Computed values

| compound | space group | system | method | remark | result |
|---|---|---|---|---|---|
| a-In–Ga–Zn–O with cation ratio In:Ga:Zn = 1:1:2 | - | O atom (neighbours Zn at 1.90 Å (which has 2 O), Ga at 1.97 Å (5 O), Zn at 2.07 Å (3 O), Zn at 2.16 Å (5 O); 2.45 Å from the defect) at an O vacancy holding one H (charge 0; as H on metal; the missing O was bonded to 1 Ga and 3 Zn; nearest metals Zn at 1.8 Å, Ga at 1.8 Å, Zn at 2.9 Å, Zn at 3.4 Å and Zn at 3.4 Å) | r2SCAN | a learned potential made the glass; this form is never the stable one in HSE06 | integrated s spin density within the atom's PAW sphere 0.004 electrons; α minus β p-electron population in the atom's PAW sphere 0.047 electrons |
| gas-phase reaction GeEt4 + NH3 → GeEt3(NH2) + C2H6 | - | - | transition-state theory on ωB97M(2)//PBE0-D3(BJ) | not checked against measurements; the barrier from the reactants' complex may be much higher | log10 of the rate per molecule in s⁻¹ at a co-reactant partial pressure of 100 Pa and 200 °C -23.7; log10 of the rate per molecule in s⁻¹ at a co-reactant partial pressure of 100 Pa and 300 °C -19.0; log10 of the rate per molecule in s⁻¹ at a co-reactant partial pressure of 100 Pa and 400 °C -15.7 |
| Ir | Fm-3m | (310) slab, 15.8 Å slab, with a stepped cut in a cell of 7.19 × 7.19 Å at 115°, for the Ir atom 1.55 Å below the outermost atom | r2SCAN | - | q_Bader 0.01 e; minimum Ir-Ir distance 2.584 Å |
| an isolated pair of neutral C and Rb atoms | - | lowest electronic state found, head-on collision, by centre-of-mass energy | scalar-relativistic LDA | not checked against measurements | r_min at 1 eV 1.699 Å; r_min at 3 eV 1.531 Å; r_min at 10 eV 1.296 Å; r_min at 30 eV 1.071 Å; r_min at 100 eV 0.826 Å; r_min at 300 eV 0.596 Å |
| Al(N(CH3)2)(Me-amd) adsorbed on Al-terminated θ-CuAl2(001) | - | Me-amd: N,N'-dimethylacetamidinate | r2SCAN+rVV10//rev-vdW-DF2 | the same calculation in rev-vdW-DF2 missed its lab check | E_f (vs. Al(s), CH4(g), NH3(g), H2(g)) 4.06 eV |
| (0001) surface of wurtzite CoO bearing 5.7 bridging OH groups per square nanometre, representing cobalt native oxide | - | reaction [C4H9S]* + MoCl5 → Cl* + [C4H9S]MoCl4 at a full inhibitor layer of butanethiol (bound by BuSH + OH* → C4H9S* + H2O; 5.7 per nm²), less one molecule per cell,, in-plane cell area 1.40 nm², pressure of the gas 10 Pa | transition-state theory on r2SCAN+rVV10 | not checked against measurements; from a constrained structure, not a true saddle; in the adsorbed product the ligand only bridges to the surface; its electronic state is in doubt; other bonds change too; the top may be a constrained point on the way into the layer; with estimated vibrations | log10 of the reverse rate constant in s⁻¹ at 400 °C 2.8 |
| a-In–Ga–Zn–O with cation ratio In:Ga:Zn = 1:4:1 | - | In atom (bonded to 5 O; to 6 O without the defect; 3.35 Å from the defect) at interstitial H (charge +1; as a hydroxyl; nearest metals Ga at 2.5 Å, Zn at 2.5 Å, In at 3.0 Å, Ga at 3.4 Å and In at 3.4 Å) | r2SCAN | not checked against measurements; a learned potential made the glass; without the cell's charged background, about 0.2 eV higher per unit of positive charge; with the core hole its sign may differ | In 1s binding energy shift in the initial-state approximation, relative to the In mean in the pristine film 0.27 eV; In 1s binding energy shift in the initial-state approximation, relative to the same atom without the defect 0.32 eV |
| W(C2H5)F2 on the (110) surface of tungsten | - | - | RPBE//rev-vdW-DF2 | the same calculation in rev-vdW-DF2 missed its lab check | E_f (vs. W(s), CH4(g), HF(g), H2(g)) -0.02 eV |
| (101)-oriented α-cristobalite SiO2 with 4.9 single surface silanol groups per square nanometer | - | etch step (*O)Si(CH3)3 + HF(g) + NH3(g) → *OH + NH3(g) + SiF(CH3)3(g) (HF breaking the last Si-O back bond, with NH3 as the proton's relay), in-plane cell area of 1.63 nm² | RPBE//r2SCAN+rVV10 | r2SCAN+rVV10 missed its lab check on barriers; a higher saddle may lie on the way; a lower path may exist; other bonds change too; the saddle covers only a later part of the step | reaction barrier measured from the adsorbed initial state 1.50 eV; transition-state energy relative to the separated reactants 0.65 eV; overall activation barrier including desorption (largest uphill energy difference from any state to a later one) 1.50 eV |
| an extra Mg atom in amorphous SiO2 with one OH group to six Si | - | charge +2, Fermi level at mid-gap, mean over cells' lowest sites | HSE06 on r2SCAN geometries | not checked against measurements; the glass is a bond-switching model | solution energy (atomic Mg reference) -3.00 eV |
| amorphous Si3N4 film surface with NH2 and NH site densities of 4.3 and 4.3 nm⁻², respectively | - | reaction [CH3O3S]* + MoCl5 → Cl* + [CH3O3S]MoCl4 at a full inhibitor layer of methanesulfonic acid (bound by MeSO3H + NH2* → CH3SO3* + NH3; 3.4 per nm²), less one molecule per cell,, in-plane cell area 1.16 nm², pressure of the gas 10 Pa | transition-state theory on optB88-vdW//r2SCAN+rVV10 | not checked against measurements; from a constrained structure, not a true saddle; its edge-sharing tetrahedra may be unusually reactive; one patch of a glass that a learned potential made; the slab has a lower form; with estimated vibrations | log10 of the rate constant from the adsorbed state in s⁻¹ at 400 °C -9.0 |
| gas-phase fragmentation [CH2FCF2]⁻ (weakly associated fragments) → [C2HF3]⁻ + H | - | parent molecule: 1,1,2-trifluoroethyl radical | ωB97M-V//ωB97X-D3(BJ) | not checked against measurements | energy of dissociation at 0 K 4.60 eV |
| fcc Cu(111) / fluorite PtAl2(110) junction | - | stacking from bottom to top, 14:3 coincidence cell, strain ≤ 2.4%, close-packed rows rotated by 4° from one crystal to the next | PBEsol | the same calculation in r2SCAN missed its lab check; an idealized interface | W_adh, PtAl2 on Cu 2.71 J/m2 |
| hydroxylated α-Al2O3(0001) termination with 15.3 μ-OH/nm² | - | Si atom (in ClHSi; bonded to H and Cl, and to 2 O of the surface) of the adsorbed product of the step O-H* + O-SiHCl2* → (O)2SiHCl* + HCl (earlier: SiHCl3 binds at O-H and loses Cl as HCl), surface concentration Γ = 0.73 nm⁻² | HSE06 ΔSCF on r2SCAN+rVV10 geometries | not checked against measurements; the product may have lower forms | Si 2p3/2 binding energy shift vs. gaseous SiHCl3 (reference Si bonded to H and 3 Cl) -3.51 eV |
| a-In–Ga–Zn–O with cation ratio In:Ga:Zn = 2:1:3 | - | Ga atom (bonded to 4 O at 1.85 to 1.86 Å), pristine, quenched model 1 | r2SCAN | such values missed their lab check; a learned potential made the glass | C_Q(⁷¹Ga) -5.2 MHz; EFG asymmetry parameter η 0.77 |
| Si substituting for Al at the coincidence interface of Al-terminated θ-CuAl2(001) with two sheets of graphene | - | one solute atom per 1.08 nm², matched at 3:20 surface cells, rotated by 15°, graphene strained by 3.5% and -0.4% | r2SCAN+rVV10 | not checked against measurements; an idealized interface, with no sites tried inside the graphene | segregation energy at the most stable site, relative to a substitutional site in bulk CuAl2 (negative = favorable segregation) -0.26 eV |
| AlHCl adsorbed on Ru(0001) | - | - | rev-vdW-DF2 | - | q_Bader(ads) 0.72 e; adsorption-induced work function shift Δφ for a surface area of 1.02 nm² per adsorbate 0.33 eV; top harmonic vibrational frequency of the adsorbed species 1723 cm^-1 |
| a-In–Ga–Zn–O with cation ratio In:Ga:Zn = 5:1:3 | - | Zn atom (neighbours O at 1.89, 2.03 and 2.24 Å; nearest metal Zn at 2.93 Å; 1.79 Å from the defect) with the most spin in its sphere at an O vacancy (charge +1; the missing O was bonded to 3 In and 1 Zn; nearest metals Zn at 1.8 Å, In at 2.2 Å, In at 2.3 Å, In at 2.5 Å and In at 3.6 Å) | LAK on r2SCAN geometries | a learned potential made the glass; it may ionize in a larger cell; this form is never the stable one in HSE06 | integrated s spin density within the atom's PAW sphere 0.091 electrons; α minus β p-electron population in the atom's PAW sphere 0.055 electrons; d-projected spin population within the atomic PAW sphere -0.003 electrons |
| Al(CH3CH(CH2)CH3)2Cl adsorbed on the Al/Ni-terminated NiAl(110) surface | - | - | detailed balance with unit sticking on optB88-vdW//rev-vdW-DF2 | the same calculation in rev-vdW-DF2 missed its lab check on binding energies | lg(k_des/s⁻¹) at T = 200 °C 1.1; lg(k_des/s⁻¹) at T = 300 °C 4.1; lg(k_des/s⁻¹) at T = 400 °C 6.2 |
| Sn at an Ti site in a-TiN | - | avg. over sites | PBEsol on r2SCAN geometries | not checked against measurements; a learned potential made the glass; some hops differ from the host atom's; sites were chosen for an easy hop of the host's atom | binding energy with an adjacent titanium vacancy, positive when binding is favorable 0.34 eV; vacancy-mechanism activation energy referenced to Ti self-diffusion, ΔEm − Eb with Eb positive for attraction -1.03 eV |
| InGaZnO4 (amorphous, low density, 5.53 g/cm³) | - | Zn atom (bonded to 4 O; to 6 O without the defect; 3.52 Å from the defect) at an O vacancy holding one H (charge -1; as H on metal; the missing O was bonded to 2 In and 1 Ga; nearest metals Ga at 2.0 Å, In at 2.6 Å, In at 2.9 Å, Ga at 2.9 Å and Zn at 3.3 Å) | LAK on r2SCAN geometries | such values missed their lab check; a learned potential made the glass; metals trap two of the electrons, and in HSE06 such forms are almost never as stable as charge +1 | ⁶⁷Zn NQCC (C_Q) 29.1 MHz |
| Nb–N bond cleavage in NbO(OH)2-NHNbO(OH)2 (a cluster model of an oxidized niobium nitride surface) by HF in aqueous solution | - | 3 additional explicit H₂O, etchant at 1 mol L⁻¹, path starting with binding of the new group at the metal center | PBE0-D3(BJ)/SMD//B3LYP-D4 | this method missed its lab check; includes the metal's uptake of water; the metal may hold too few waters; forms with a further bridge, which can be much lower, were left out | Gibbs free energy of association of the separated reactants into the reactant complex at 25 °C -33.6 kJ/mol; relative Gibbs energy ΔG of the intermediate (bond uncleaved, incoming non-water group bound to the metal, 25 °C, separated reactants as zero) -74.9 kJ/mol; free energy of the second transition state (Nb–N bond breaking and hydrogen transfer) with respect to the isolated reactants at 25 °C -40.6 kJ/mol; relative free energy of the product complex (PC) at 25 °C, with the sum of the isolated reactants set to zero -112.8 kJ/mol |
| conversion of surface-bound Zn(C2H5) and RhCl3 into surface-bound Zn(C2H5)Cl and RhCl2 on Rh(111) | - | - | harmonic transition-state theory on rev-vdW-DF2 | this method missed its lab check on barriers; only an estimate, as no saddle converged; a reactant or product has no intact minimum | 200 °C forward rate constant per site at unit coverages, log10(k/s⁻¹) 12.0; 300 °C forward rate constant per site at unit coverages, log10(k/s⁻¹) 12.0; 400 °C forward rate constant per site at unit coverages, log10(k/s⁻¹) 12.1 |
| neutral Si–N hydrolysis of Si(OH)3-NH2 (Si3N4 cluster model) in water | - | alt. to lowest path found, associative mechanism, pure H₂O, 4 additional explicit H₂O | DLPNO-CCSD(T)/CBS//B3LYP-D4 plus ωB97M-V/SMD solvation | this method missed its lab check; ωB97M-V's Si-N barriers are far below those from measured etch rates | Gibbs energy of activation at 25 °C taken as the largest increase from the reactants or any preceding minimum 73.1 kJ/mol |